{"compound": "AlGa2AsSb2", "space_group": "P2, No. 3", "system": "tin incorporated on the antimony sublattice (site 3 of 3), on 1 of 8 sublattice sites", "method": "DFT-LDA", "remark": "doubtful: it includes the strain energy of another functional's geometry", "substitutional energy [eV]": 0.62}